First-principles data

[r²SCAN shifted to the HSE06 gap] Rb2Co2PdS4 (space group C2/m): refractive index along the b axis at 589 nm = 2.51, refractive index at 589 nm approximately along c* = 2.96, refractive index for 589 nm light polarised at an angle of 5° to the a-axis = 3.17
[r²SCAN+U shifted to the HSE06 gap] Bi2FeF8 (space group C2/m): RI at 589 nm (15° from the c axis) = 1.76, refractive index along the b axis at 589 nm = 1.77, refractive index for 589 nm light polarised at an angle of 34° to the a-axis = 1.78
[r²SCAN+U+rVV10 shifted to the HSE06 gap] Cd2FeI6 (space group C2/m): RI at 589 nm (5° from the c axis) = 2.30, refractive index at 589 nm for light polarized almost perpendicular to the bc plane = 2.37, refractive index along the b axis at 589 nm = 2.39
[r²SCAN shifted to the HSE06 gap] Li4PbGeO6 (space group C2): refractive index at 589 nm approximately along c* = 1.89, refractive index for 589 nm light polarised at an angle of 4° to the a-axis = 1.99, refractive index along the b axis at 589 nm = 2.00